First-principles data

- bare (0001)-oriented cobalt surface, ordered monolayer of the carboxylic acid C8H8O2 (R-COOH → RCOO* + ½ H2, R = benzyl), grafting density 3.81 molecules/nm², 2 per simulation cell: optB88-vdW on rev-vdW-DF2 geometries (remark: not checked against measurements; noisy by about 0.05 eV) bare-substrate work function 5.23 eV
- ligand redistribution TiF4(g) + GeH4(g) → TiHF3(g) + GeH3F(g): transition-state theory with Eckart tunneling on PW6B95-D3(BJ)//ωB97X-D3(BJ) (remark: not checked against measurements) log10 k_HPL at 100 °C (k in cm³/molecule/s) -31.3, log10 k_HPL at 200 °C (k in cm³/molecule/s) -27.3, log10 k_HPL at 300 °C (k in cm³/molecule/s) -24.6, log10 k_HPL at 400 °C (k in cm³/molecule/s) -22.7
- N2H4* on Rh(111) bearing 2.5 pre-adsorbed N,N′-dimethylacetamidinate (Me-amd) ligands per nm², 1.57 nm² cell, Me-amd: N,N'-dimethylacetamidinate: rev-vdW-DF2 d_min(N–Rh), adsorbate N to surface Rh 2.11 Å, maximum N-H bond length within the adsorbate 1.04 Å, adsorbate N–N bond length 1.45 Å
- SiH3Cl* → SiH3* + Cl* on Si-terminated C54-TiSi2(111) with preadsorbed CH3CH(CH3)O at 4.4 nm⁻², A = 1.36 nm²: rev-vdW-DF2 (remark: this method missed its lab check on clean surfaces' barriers; the surface itself rearranges; the layer rearranges into a lower form than its reference; an adsorbed state may be short-lived; the layer has a lower arrangement that the search missed; the saddle has no imaginary mode on a rigid slab; counts from the reactant's rearranged layer; the top may be too high, as its layer is in a higher form than the reactant's; the search may have missed a lower arrangement of the layer; further bonds break past the saddle) activation barrier relative to the adsorbed reactant 0.84 eV